HSE06+D3 run on Sn3H12GaN [R3m] (remark: doubtful: two programs disagree under rVV10) finished: lowest q = 0 optical phonon frequency ν_opt (minus sign if imaginary) = -77.57 cm⁻¹
PBEsol run on NiSiP2 [P-4m2] finished: lowest q = 0 optical phonon frequency ν_opt (minus sign if imaginary) = 135.0 cm⁻¹